DFT results

In the lab, TiO2 (anatase, I41/amd) at ambient pressure shows an electron mass of 1 m_e (smallest effective mass, slightly oxygen-deficient). According to PW91, TiO2-II [Pbcn] (at 6 GPa) (remark: doubtful) has an electron effective mass of 2.04 m_e.